crystal  space group  case  functional  result  measured
BaN4WZr  I-4, #82  -  r2SCAN meta-GGA  density 5.46 g/cm^3; signed distance to the hull of all other phases (positive above) 78 meV per atom; cohesion energy 6.10 eV atom⁻¹  -
CoNi3O8Tl  R-3m, #166  -  r²SCAN+rVV10  density 5.35 g/cm^3; signed distance to the hull of all other phases (positive above) 31 meV per atom; cohesion energy 4.51 eV atom⁻¹  -
Cs2Te  Pnma  no spin  DFT (PBE)  density 3.98 g/cm^3; cohesion energy 2.31 eV atom⁻¹  Cs2Te (Pnma): density = 4.3 g/cm³ (pycnometric)
MnOs4Ti2V  I4/mmm, #139  -  r2SCAN meta-GGA  density 14.21 g/cm^3; signed distance to the hull of all other phases (positive above) 17 meV per atom; cohesion energy 6.72 eV atom⁻¹; N(EF) 0.29 per eV per atom  -
BaAl2Se4  I422  -  r2SCAN meta-GGA  density 4.13 g/cm^3; signed distance to the hull of all other phases (positive above) 9 meV per atom; cohesion energy 4.28 eV atom⁻¹  BaAl2Se4 (P4/nnc): density = 4.18 g/cm³ (directly measured density)
AgAs2O6  C2/m, #12  -  r2SCAN meta-GGA  density 5.93 g/cm^3; cohesion energy 3.89 eV atom⁻¹  -
picotpaulite (Fe2S3Tl)  -  -  DFT (PBE)  density 5.12 g/cm^3; signed distance to the hull of all other phases (positive above) 5 meV per atom; cohesion energy 3.98 eV atom⁻¹  Fe2S3Tl (picotpaulite): density = 5.2 g/cm³ (calculated from X-ray cell)
GdMg6  R-3m, #166  -  DFT (PBE)  density 2.94 g/cm^3; signed distance to the hull of all other phases (positive above) 36 meV per atom; cohesion energy 1.83 eV atom⁻¹; N(EF) 0.66 per eV per atom  -
elpasolite Cs2F6KV  -  -  r²SCAN+U  density 4.22 g/cm^3; signed distance to the hull of all other phases (positive above) -45 meV per atom  density = 4.2 g/cm³ (elpasolite, powder)
fergusonite LuO4Ta  C2/c, #15  -  DFT (PBE)  density 9.55 g/cm^3; signed distance to the hull of all other phases (positive above) 9 meV per atom; cohesion energy 7.34 eV atom⁻¹  LuO4Ta (phase not stated): density = 9.75 g/cm³
I6K2Pt  Fm-3m, #225  -  r²SCAN+rVV10  density 5.02 g/cm^3; cohesion energy 2.71 eV atom⁻¹  density = 4.963 g/cm³ (298 K)
NaLiRe2O8  C2  -  r2SCAN meta-GGA  density 5.39 g/cm^3; cohesion energy 5.33 eV atom⁻¹  -
Co3F12Mn  C2/c, #15  -  r²SCAN+U  density 3.98 g/cm^3; signed distance to the hull of all other phases (positive above) 20 meV per atom  -
C15 LaNi2  Fd-3m  -  DFT (PBE)  density 8.48 g/cm^3; signed distance to the hull of all other phases (positive above) 23 meV per atom; cohesion energy 4.90 eV atom⁻¹; N(EF) 0.52 per eV per atom  -
Eu3In2P4  Pnnm, #58  -  r²SCAN+rVV10  density 6.03 g/cm^3; signed distance to the hull of all other phases (positive above) -9 meV per atom; cohesion energy 4.02 eV atom⁻¹; N(EF) 0.14 per eV per atom  density = 5.836 g/cm³ (orthorhombic, 90 K, calculated from X-ray cell)
Ir2Si2U  P4/nmm, #129  -  DFT (PBE)  density 13.48 g/cm^3; signed distance to the hull of all other phases (positive above) -78 meV per atom; cohesion energy 6.81 eV atom⁻¹; N(EF) 1.34 per eV per atom  -
Be2H7O7P3  C2, #5  -  DFT (PBE)  density 1.15 g/cm^3; signed distance to the hull of all other phases (positive above) 44 meV per atom; cohesion energy 4.30 eV atom⁻¹  -
HgTe3Tl4  Iba2, #45  -  r²SCAN+rVV10  density 8.94 g/cm^3; signed distance to the hull of all other phases (positive above) 4 meV per atom; cohesion energy 2.50 eV atom⁻¹  -
B6C6Sc5  P-31m, #162  -  DFT (PBE)  density 3.82 g/cm^3; signed distance to the hull of all other phases (positive above) 59 meV per atom; cohesion energy 6.72 eV atom⁻¹; N(EF) 0.23 per eV per atom  -
Ni3FeO4  I4/mmm  -  r²SCAN+rVV10  density 6.61 g/cm^3; cohesion energy 5.02 eV atom⁻¹  -
CdCrGdS4  Imma, #74  -  DFT (PBE)  density 4.68 g/cm^3; signed distance to the hull of all other phases (positive above) 80 meV per atom; cohesion energy 4.09 eV atom⁻¹  -
As2S  I2_12_12_1, #24  -  r2SCAN meta-GGA  density 3.90 g/cm^3; signed distance to the hull of all other phases (positive above) 124 meV per atom; cohesion energy 2.89 eV atom⁻¹  -
Cs4NiO5  P-1, #2  -  r²SCAN+U  density 4.55 g/cm^3; signed distance to the hull of all other phases (positive above) 42 meV per atom  -
Nd2S2Te  P-3m1, #164  -  r2SCAN meta-GGA  density 5.47 g/cm^3; signed distance to the hull of all other phases (positive above) -15 meV per atom  -
Tl2CrTiCl6  C2/m  -  r2SCAN meta-GGA  density 4.61 g/cm^3; signed distance to the hull of all other phases (positive above) 0 meV per atom; cohesion energy 3.47 eV atom⁻¹  -
O6ThV2  C2/m, #12  -  r2SCAN meta-GGA  density 6.49 g/cm^3; cohesion energy 6.71 eV atom⁻¹  -
HKO  Cmc2_1, #36  -  r2SCAN meta-GGA  density 2.29 g/cm^3; signed distance to the hull of all other phases (positive above) -184 meV per atom; cohesion energy 3.45 eV atom⁻¹  HKO (P21/m): cohesive energy = 980.82 kJ/mol (enthalpy of atomisation at 298 K); HKO (α, P21/m): density = 2.12 g/cm³ (298 K)
NaSrAu2Sb2  P3m1  no spin  r²SCAN+rVV10  density 8.18 g/cm^3; cohesion energy 3.37 eV atom⁻¹; N(EF) 0.39 per eV per atom  -
BaMg2Sb2  I4/mmm, #139  -  r²SCAN+rVV10  density 4.68 g/cm^3; signed distance to the hull of all other phases (positive above) 37 meV per atom; cohesion energy 3.21 eV atom⁻¹  BaMg2Sb2 (Al2CaSi2 type, P-3m1): density = 4.47 g/cm³ (X-ray density)
Na2Fe(SO4)2  C2  -  r2SCAN meta-GGA  density 3.04 g/cm^3; signed distance to the hull of all other phases (positive above) 66 meV per atom; cohesion energy 4.42 eV atom⁻¹  -
F6NaNi2Rb  R32, #155  -  r²SCAN+rVV10  density 4.52 g/cm^3; signed distance to the hull of all other phases (positive above) 39 meV per atom; cohesion energy 4.30 eV atom⁻¹  -
AsMgNa3S  P2_1/m, #11  -  r²SCAN+rVV10  density 2.60 g/cm^3; signed distance to the hull of all other phases (positive above) 21 meV per atom; cohesion energy 2.90 eV atom⁻¹  -